{"compound": "laurionite-type BrHOPb", "system": "CB electrons", "method": "HSE06+SOC", "maximum PF/τ at 300 K [×10¹⁰ W/(m K² s)]": 10, "maximum PF/τ at 600 K [×10¹⁰ W/(m K² s)]": 21, "maximum PF/τ at 900 K [×10¹⁰ W/(m K² s)]": 30}